DFT results

Crystal & Symmetry & Case & Functional & Remark & ΔE_sub [eV] \\
\hline
InAg5 & R32, #155 & Cd substituting for In, 1 out of 4 & DFT (r2SCAN) & - & 0.02 \\
PdSr2Ba & Cmcm, #63 & Hf substituting for Sr, 1 out of 12 & r²SCAN+SOC & doubtful: it includes the strain energy of another functional's geometry & 1.45 \\
Al4InP2As3 & Imm2, #44 & Cd substituting for Al (site 1 of 4), 1 out of 12 & DFT (PBEsol) & - & 1.54 \\
K2P3 & Fddd, #70 & Ba substituting for K (8-fold site), 1 out of 16 & MACE-MPA-0 (machine-learned potential) & - & -0.89 \\
ordered Sn0.125Si0.875C & C2, #5 & N substituting for C (site 1 of 4), 1 out of 24 & DFT (PBEsol) & doubtful: the cell isn't fully relaxed & -0.63 \\
InCo2FeN & P4/mmm, #123 & P substituting for N, 1 out of 6 & DFT (r2SCAN) & doubtful & 0.51 \\
Ni6PdCo3 & P21/m, #11 & Ag substituting for Pd, 1 out of 4 & DFT (PBEsol) & - & 0.64 \\
AlGa3Sc2N6 & C2/m, #12 & P substituting for N (next to 2 Al, 1 Ga and 3 Sc), 1 out of 18 & DFT (r2SCAN) & - & 4.01 \\
AlGa5P4Sb2 & Pmm2, #25 & Se substituting for Sb, 1 out of 8 & DFT (PBEsol) & - & -0.31 \\
Y3CuAl3 & P-1 & Si substituting for Al (next to 2 Al), 1 in 12 & DFT (PBEsol) & - & -1.23 \\
PtZrSe4 & C2/m, #12 & P substituting for Se (next to 3 Pt), 1 out of 24 & r²SCAN+D3(BJ) & - & 0.67 \\
Al8Mo2Ti & Cm, #8 & Zr substituting for Ti, 1 out of 5 & r²SCAN+SOC & doubtful: it includes the strain energy of another functional's geometry & 0.18 \\
Cu5Rh4 & I4/mmm, #139 & Al substituting for Cu (next to 4 Cu and 8 Rh), 1 out of 15 & r²SCAN+rVV10 & - & -1.79 \\
CoTiSi & P-62m, #189 & Ni substituting for Co, 1 out of 9 & MACE-MPA-0 (machine-learned potential) & - & -0.06 \\
TiSi2 & P3212 & Bi substituting for Ti, 1 in 9 & DFT (r2SCAN) & - & 5.51 \\
wurtzite-stannite HgCu2SiS4 & - & Fe substituting for Hg, 1 out of 4 & AM05 & doubtful: it includes the strain energy of another functional's geometry & 0.58 \\
In3GaP4 & R3m & Se substituting for P (site 4 of 8), 1 in 24 & hybrid DFT (HSE06) & - & 0.51 \\
M'-yttrium tantalate & P2/c, #13 & In substituting for Ta, 1 out of 4 & hybrid DFT (HSE06) & doubtful: it includes the strain energy of another functional's geometry & 9.55 \\
PtTiSi & Pnma, #62 & Zr substituting for Ti, 1 out of 8 & DFT (PBEsol) & - & -0.33 \\
ordered Ga0.25Al0.75Sb & P3m1, #156 & Ge substituting for Ga, 1 out of 4 & hybrid DFT (HSE06) & - & 1.30 \\
AsP & R-3m, #166 & Te substituting for P, 1 out of 26 & DFT (LDA) & doubtful: it includes the strain energy of another functional's geometry & 1.19 \\
α-germanium nitride & - & Nb substituting for Ge (site 2 of 2), 1 out of 12 & SevenNet-l3i5 (machine-learned potential) & - & -0.43 \\
Ga5In3As7Sb & P1, #1 & Al substituting for Ga (site 2 of 5), 1 out of 10 & r²SCAN+SOC & doubtful: it includes the strain energy of another functional's geometry & -0.33 \\
RhAs3 & Im-3 & Ru substituting for Rh, 1 in 8 & DFT (PBEsol) & - & 0.71 \\